Simulation summary

- P63/mmc Nb2AlC(10-10) on Fm-3m SrTe(100): r2SCAN+rVV10 with HSE06 band edges (remark: this method failed a lab check: a barrier's change between two metals on one substrate) Schottky barrier Φ<sub>n</sub> 0.743 eV, Schottky barrier Φ<sub>p</sub> 1.45 eV
- SrTl(110)/cubic La<sub>2</sub>O<sub>3</sub>(110) interface: r2SCAN+rVV10 minimum interfacial distance 2.43 angstrom, interface dipole barrier 2.11 eV
- PtSe<sub>2</sub>(0001)/ZrMo<sub>2</sub>(111) interface: r2SCAN+rVV10 work of separation 2.60 J/m2, minimum interfacial distance 2.53 angstrom, contact potential difference Φ(PtSe<sub>2</sub>) − Φ(ZrMo<sub>2</sub>) 2.02 eV
- Pd<sub>4</sub>Se(100) deposited on ferroelectric orthorhombic ZrO<sub>2</sub>(210), lattice match 2: r2SCAN+rVV10 with HSE06 band edges (remark: this method failed a lab check: a barrier's change between two metals on one substrate) Schottky barrier Φ<sub>n</sub> 2.45 eV, Schottky barrier Φ<sub>p</sub> 3.05 eV
- SrS<sub>3</sub> (strontium trisulfide) in Pmma, no. 51: derived from HSE06 and from an estimate of the branch point (r2SCAN) shifted charge neutrality level (CNL) above the VBM 0.009 eV
- AgLaOS(001) on top of NiO(100): r2SCAN+rVV10 with HSE06 band edges VBO (AgLaOS relative to NiO) 1.40 eV, CBO (AgLaOS relative to NiO) -0.836 eV
- interface of GaP<sub>1−x</sub>Sb<sub>x</sub> (x = 0.25) with Al<sub>x</sub>Ga<sub>1−x</sub>P (x = 0.0625), pseudomorphic on GaP(001): HSE06 + spin-orbit coupling CBO (Al<sub>0.0625</sub>Ga<sub>0.9375</sub>P relative to GaP<sub>0.75</sub>Sb<sub>0.25</sub>) 0.160 eV, VBO (GaP<sub>0.75</sub>Sb<sub>0.25</sub> relative to Al<sub>0.0625</sub>Ga<sub>0.9375</sub>P) 0.812 eV, theoretical bandgap of GaP<sub>0.75</sub>Sb<sub>0.25</sub> 1.25 eV, theoretical bandgap of Al<sub>0.0625</sub>Ga<sub>0.9375</sub>P 2.22 eV
- TaVO<sub>5</sub>(100) on top of MgAl<sub>2</sub>Se<sub>4</sub>(0001): r2SCAN+rVV10 with HSE06 band edges VBO (TaVO<sub>5</sub> relative to MgAl<sub>2</sub>Se<sub>4</sub>) -3.05 eV, CBO (TaVO<sub>5</sub> relative to MgAl<sub>2</sub>Se<sub>4</sub>) -1.51 eV
- ilmenite-type CaSnO<sub>3</sub>(01-12)/CdGeAs<sub>2</sub>(100) interface: r2SCAN+rVV10 work of separation 1.10 J/m2, minimum interfacial distance 1.87 angstrom, interface dipole barrier -0.882 eV
- BAs(110) on top of GaSe(0001) [P6<sub>3</sub>/mmc]: r2SCAN+rVV10 with HSE06 band edges VBO (BAs relative to GaSe) 0.229 eV, CBO (BAs relative to GaSe) 0.190 eV
- V<sub>3</sub>B<sub>4</sub>(001)/GdScO<sub>3</sub>(001) interface: r2SCAN+rVV10 minimum interfacial distance 1.82 angstrom, interface dipole barrier 1.21 eV
- CaNb<sub>2</sub>O<sub>4</sub>(100)/ThOTe(001) interface: r2SCAN+rVV10 work of separation 0.861 J/m2, minimum interfacial distance 2.93 angstrom, interface dipole barrier -0.849 eV
- ML PtS<sub>2</sub> contacted by PdBi<sub>2</sub>: r2SCAN+rVV10 with HSE06 band edges (remark: this method failed a lab check: a barrier's change between two contacts, against spectra) Schottky barrier Φ<sub>n</sub> 0.610 eV, Schottky barrier Φ<sub>p</sub> 2.04 eV
- Sn(100)/MgAg(110) interface: r2SCAN+rVV10 work of separation 1.32 J/m2, minimum interfacial distance 2.81 angstrom, contact potential difference Φ(Sn) − Φ(MgAg) 0.0320 eV
- thortveitite-type scandium disilicate: r²SCAN theoretical VBM–CBM gap 5.0 eV
- TiB(001)/TiAlN<sub>2</sub>(001) [rock salt (100)] interface: r2SCAN+rVV10 work of separation 5.39 J/m2, minimum interfacial distance 1.51 angstrom, contact potential difference Φ(TiB) − Φ(TiAlN<sub>2</sub>) 2.21 eV